First-principles data

According to r2SCAN, Ta/RhAl(110), CsCl-type substrate, one adsorbed Ta atom per cell (A = 100 Å² per surface cell) has a mean Al-Ta bond length between added atoms and substrate of 2.79 Å and a mean Rh-Ta bond length between added atoms and substrate of 2.34 Å. At the r2SCAN level, melt-quenched TaN thin film on CsCl-type RuAl(110) (areal atomic density of layer 44 nm⁻², 2 samples averaged, 101 Å² periodic surface cell) (remark: a learned potential made the layer) shows a mean Al-Ta bond length between added atoms and substrate of 2.88 Å and a mean Ru-Ta bond length between added atoms and substrate of 2.81 Å.